Computed values

first intermediate along the reaction coordinate for breaking the Si-N bond of Si(NH2)(OH)2-NH2 (a cluster representing silicon nitride) with OH⁻ in aqueous medium, 3 further explicit waters, etchant at 1 mol/L, associative path; at this point: adduct
functional: ωB97M-V/SMD//B3LYP-D4
WBI(Si–N_leaving): 0.70
IAO atomic charge at the Si centre: 1.79 e
IAO partial charge of the leaving nitrogen atom: -1.00 e

the second intermediate in the aqueous cleavage of the Si-N bond of Si(NH2)2(OH)-N(SiH3)2 (a cluster model of silicon nitride) by acid hydrolysis with H3O⁺, 3 further explicit waters, etchant at 1 mol/L, associative path; at this point: adduct
functional: ωB97M-V/SMD//B3LYP-D4
WBI(Si–N_leaving): 0.67
IAO atomic charge at the Si centre: 1.79 e
IAO partial charge of the leaving nitrogen atom: -1.35 e

third transition state in the aqueous cleavage of the Si-N bond of Si(NH2)3-NH2 (a cluster model of silicon nitride) by HF2⁻ with NH4⁺, 3 further explicit waters, etchant at 1 mol/L, its parts already together, associative path; at this point: Si-N breaks
functional: ωB97M-V/SMD//B3LYP-D4
WBI(Si–N_leaving): 0.06
IAO atomic charge at the Si centre: 1.89 e
IAO partial charge of the leaving nitrogen atom: -0.88 e

the fourth intermediate in the aqueous cleavage of the Si-N bond of Si(SiH3)(NH2)2-NHSiH3 (a cluster model of silicon-rich nitride) by water (helped by H3PO4), 3 further explicit waters, etchant at 1 mol/L, associative path; at this point: adduct
functional: ωB97M-V/SMD//B3LYP-D4
WBI(Si–N_leaving): 0.44
IAO atomic charge at the Si centre: 1.35 e
IAO partial charge of the leaving nitrogen atom: -0.95 e
WBI(Si–O, new bond): 0.71

first intermediate along the reaction coordinate for breaking the Si-N bond of Si(OH)F2-NHSiH3 (a cluster representing silicon nitride) with HF2⁻ in aqueous medium, 3 further explicit waters, etchant at 1 mol/L, associative path; at this point: adduct
functional: ωB97M-V/SMD//B3LYP-D4
WBI(Si–N_leaving): 0.71
IAO atomic charge at the Si centre: 1.95 e
IAO partial charge of the leaving nitrogen atom: -1.18 e

second transition state in the aqueous cleavage of the Si-N bond of Si(OPO(OH)2)(OH)2-NHSiH3 (a cluster model of nitride in phosphoric acid) by H3PO4, 3 further explicit waters, etchant at 1 mol/L, associative path; at this point: Si-N breaks
functional: ωB97M-V/SMD//B3LYP-D4
WBI(Si–N_leaving): 0.16
IAO atomic charge at the Si centre: 1.91 e
IAO partial charge of the leaving nitrogen atom: -0.99 e

first intermediate in the aqueous cleavage of the Si-N bond of SiF3-NH2 (a cluster model of silicon nitride) by F⁻, 3 further explicit waters, etchant at 1 mol/L, associative path; at this point: adduct
functional: ωB97M-V/SMD//B3LYP-D4
WBI(Si–N_leaving): 0.77
IAO atomic charge at the Si centre: 2.00 e
IAO partial charge of the leaving nitrogen atom: -1.03 e

TS1 for H3PO4-assisted Si–N hydrolysis of SiH(OH)2-NHSiH3 (Si3N4 cluster model) in water, 3 further explicit waters, etchant at 1 mol/L, associative path; at this point: Si-O forms
functional: ωB97M-V/SMD//B3LYP-D4
WBI(Si–N_leaving): 0.51
IAO atomic charge at the Si centre: 1.59 e
IAO partial charge of the leaving nitrogen atom: -0.95 e
Wiberg bond index of the forming Si–O bond: 0.20